Computed values

According to MACE-MPA-0 (machine-learned potential), La2BiAlO6 in P-6m2, #187 has a volume of 16.0 Å³/atom.
According to GGA-PBEsol, Pb3HfZr2O9 in P3m1, #156 (+3% biaxial strain in the (0001) plane) has an energy relative to the unstrained cell of 20.52 meV/atom and a mean in-plane stress, positive in tension of 7.699 GPa.
According to MACE-MPA-0+D3(BJ) (machine-learned potential), HfSiN2O in Cc, #9 has a lowest optical phonon at the zone centre (negative if imaginary) of 113.2 cm⁻¹.
At the GGA-PBEsol level, Pd6GeSi2 in P-6, #174 (-1.5% biaxial strain in the (0001) plane) (remark: doubtful: the k-mesh, or the interpolation on it, may be too coarse) shows a density of states within about 0.2 eV of the Fermi level of 0.217 states/eV per atom.
According to GGA-PBEsol, ordered Mg0.25Cd0.25Zn0.5S in Pm, #6 has a bulk modulus of 67 GPa.
According to HSE06@PBE, ordered Sn0.25Si0.75C in P-43m, #215 (-1.6% uniaxial strain along [111]) has a calculated smallest direct gap of 2.465 eV.
According to RPBE, Be3ZnO4 in Amm2, #38 (+2.4% shear strain between [001] and [010]) has a hole mass (harmonic mean over directions) of 1.353 m_e.
According to GGA-PBEsol, BiInO3 in R-3, #148 has a formation energy of -1.43 eV/atom.
At the B3LYP level, Pb2TiSnO6 in Pmm2, #25 (+1% biaxial strain in the (001) plane, other dimensions held) shows a calculated band gap of 3.34 eV.
At the GFN1-xTB (tight binding) level, ordered Hf0.25Ti0.75O2 in P-4m2, #115 (+1% biaxial strain in the (100) plane) shows an energy relative to the unstrained cell of -1.152 meV/atom and a mean in-plane stress, positive in tension of -0.749 GPa.
At the GW (G0W0 from PBE) level, cubic SrTiO3 (+2% uniaxial strain along [110]) shows a calculated smallest direct gap of 3.515 eV. Experiment gives unstrained SrTiO3 (cubic perovskite, Pm-3m) a smallest direct gap of 3.75 eV.
At the MACE-MPA-0 (machine-learned potential) level, HfNb4N5 in I4/mmm, #139 shows a volume of 11.2 Å³/atom.
According to r²SCAN, PbMoS4 in Cmmm, #65 has a density of states within about 0.2 eV of the Fermi level of 0.472 states/eV per atom, a spin polarisation near the Fermi level of 23.57 % and a largest spin moment on one atom of 0.782 μB.
At the PET-MAD-S 1.6 (machine-learned potential) level, Rb3BiSbCl9 in P3m1 shows a volume of 32.9 Å³/atom.
According to PET-OMAD-S (machine-learned potential), Mg3Cu3As4 in P-43m, #215 has a shear modulus (Hill average) of 9.87 GPa, a Young's modulus (Hill average) of 28.28 GPa, an elastic constant C11 of 84.20 GPa, an elastic constant C12 of 61.42 GPa and an elastic constant C44 of 8.98 GPa.
According to PET-MAD-S 1.6 (machine-learned potential), NbW2MoSi8 in P2/m has a bulk modulus of 186 GPa.